First-principles data

With r²SCAN+rVV10, we obtain for monoclinic potassium neodymium samarium selenide K3Nd2SmSe6 (C2/m) a minimum Sm–Se interatomic distance of 2.94 Å, a minimum Nd–Se interatomic distance of 2.97 Å and a minimum K–Se interatomic distance of 3.28 Å. Calculations on cubic calcium lanthanum phosphide Ca3LaP3 (P2_13) with r²SCAN yield a dE_g/dP of -31.5 meV/GPa, a calculated slope of E_g versus the natural logarithm of volume of 1.71 eV, a calculated volume deformation potential of the minimum direct band gap of 1.71 eV and a bulk modulus B of 54.4 GPa.